Computed values

Ru3Ga4 (P-1, No. 2), neutral point defect V_Ga (7-fold site), calculated in a cell of 35 atoms by GGA-PBEsol => electronic density of states near the Fermi level (within about 0.4 eV) 0.732 states/eV per atom
WNbS2Se2 (P-6m2, No. 187), point defect As_Se, As doping level: 12.5% by PBE+D3(BJ) => electronic density of states near the Fermi level (within about 0.4 eV) 0.425 states/eV per atom
Co2Sb (P4/nmm, No. 129), neutral point defect O_i, calculated in a cell of 24 atoms by GGA-PBEsol => electronic density of states near the Fermi level (within about 0.4 eV) 1.287 states/eV per atom, electron spin polarization in an energy window around E_F -34.93 %, largest single-site spin moment (m_max) 0.917 μB
ordered Hf0.8Ti0.2N (R-3m, No. 166) by revPBE => electronic density of states near the Fermi level (within about 0.4 eV) 0.340 states/eV per atom
LiMg2Pt (R-3m, No. 166), point defect Pd_Pt, doped with 12.5% palladium and biaxially strained by +2% in the (111) plane by GGA-PBEsol => electronic density of states near the Fermi level (within about 0.4 eV) 0.360 states/eV per atom
NbWS2Te2 (P-6m2, No. 187) by r2SCAN+rVV10 => electronic density of states near the Fermi level (within about 0.4 eV) 0.505 states/eV per atom
Sc6VTe2 (P-62m, No. 189) by GGA-PBE => electronic density of states near the Fermi level (within about 0.4 eV) 0.806 states/eV per atom
Pt5AgCu3Al3 (P2/m, No. 10) by revPBE+SOC => electronic density of states near the Fermi level (within about 0.4 eV) 0.224 states/eV per atom
ordered Mg0.5Zn0.5Se (P4/mmm, No. 123) by revPBE => electronic density of states near the Fermi level (within about 0.4 eV) 0.082 states/eV per atom
WRh3 (P63/mmc), neutral W vacancy, under +1% of biaxial strain in the (0001) plane, 24-atom cell by PW91 => electronic density of states near the Fermi level (within about 0.4 eV) 0.901 states/eV per atom
ordered CdSe0.75Te0.25 (P4/mmm, No. 123), point defect Sb_Te, sublattice concentration 1/4 by GGA-PBEsol => electronic density of states near the Fermi level (within about 0.4 eV) 0.330 states/eV per atom
Si3CGe2 (I-4m2, No. 119), neutral point defect V_C, calculated in a cell of 30 atoms by GGA-PBE => electronic density of states near the Fermi level (within about 0.4 eV) 0.208 states/eV per atom